formula	case	theory	remark	Eem^vert (h⁺ capture, initial q = +2) [eV]	vertical valence-band-to-defect transition energy, initial charge +3 [eV]
m-HfO₂	N–H complex (Nᵢ–Hᵢ), spin state with total moment 1 μB for defect charge +3 and 0 μB for defect charge +2, metastable form of the defect at charge +2	DD-r2SCAN	the pair isn't bound at some charges; the host also self-traps holes; such values missed their lab check	0.38	4.40